Computed values

a film of rhombohedral ZnTiO₃(0001) on zinc-blende BN(111)B was studied in r²SCAN+rVV10 with HSE06 band edges, where its ΔE_v (ZnTiO₃ relative to BN) equals -2.54 eV and its ΔE_c (ZnTiO₃ relative to BN) equals -3.58 eV.

anosovite-type Ta₃N₅(110) with a tetragonal MoO₂(101) overlayer was studied in r²SCAN+rVV10 with HSE06 band edges (remark: this method failed a lab check: a barrier's change between two metals on one substrate), where its electron Schottky barrier equals 0.26 eV and its hole Schottky barrier equals 1.98 eV.

amorphous Ga₀.₆Ge₀.₄O₁.₇/GaN was studied in r²SCAN with hybrid band edges (remark: a learned potential made the glass; this method failed a lab check: barrier for electrons), where its conduction band offset (barrier for electrons) equals 0.851 eV.

YRh2 on Si(111) was studied in r2SCAN meta-GGA, where its γ_int equals -1.08 J m-2.

Within r2SCAN meta-GGA, OsZr on amorphous HfSiO4 (remark: a learned potential made the glass; this method failed a lab check: effective work function on HfO₂) is found to have an effective work function of 3.887 eV.

the amorphous Al₂O₃/crystalline Mo₃Cd interface, interfacial oxygen 4.5 nm⁻² was studied in r²SCAN with HSE06 band edges (remark: a learned potential made the glass; doubtful), where its hole Schottky barrier equals 3.672 eV.

Within r²SCAN+rVV10 with HSE06 band edges, a film of cubic C(110) on monoclinic La₂SiO₅(100) is found to have a ΔE_v (C relative to La₂SiO₅) of 1.68 eV and a ΔE_c (C relative to La₂SiO₅) of 0.75 eV.

a film of tetragonal BaNb₄O₆(001) on B1 LiF(100) was studied in r²SCAN+rVV10 (remark: this method failed a lab check: work of separation), where its work of separation equals 0.54 J m-2.

Within HSE06 + SOC, HgCdSe (Hg content 62.5%)/HgMgSe (Hg content 68.75%), (001) orientation, at the in-plane lattice constant of GaSb is found to have a ΔE_c (Hg₀.₆₈₇₅Mg₀.₃₁₂₅Se relative to Hg₀.₆₂₅Cd₀.₃₇₅Se) of 0.270 eV, a ΔE_v (Hg₀.₆₂₅Cd₀.₃₇₅Se relative to Hg₀.₆₈₇₅Mg₀.₃₁₂₅Se) of 0.144 eV, a theoretical energy gap of Hg₀.₆₂₅Cd₀.₃₇₅Se of 0.292 eV and a theoretical energy gap of Hg₀.₆₈₇₅Mg₀.₃₁₂₅Se of 0.707 eV.

Ir(111) on top of B-terminated MoB₂(0001) was studied in r²SCAN+rVV10, where its work of separation equals 4.09 J m-2, its W_ad (capped at 2γ_metal) equals 4.09 J m-2, its equilibrium contact angle equals 66 degrees and its interlayer distance at the interface equals 1.84 Å.

TiN(001) on top of RhSi(110) was studied in r²SCAN+rVV10, where its work of separation equals 1.71 J m-2, its W_ad (capped at 2γ_metal) equals 1.71 J m-2, its equilibrium contact angle equals 92 degrees and its interlayer distance at the interface equals 1.87 Å.

Within r²SCAN with hybrid band edges, amorphous Zr₀.₆Y₀.₄O₁.₈/GaN (remark: a learned potential made the glass; this method failed a lab check: barrier for electrons) is found to have a conduction band offset (barrier for electrons) of 1.385 eV.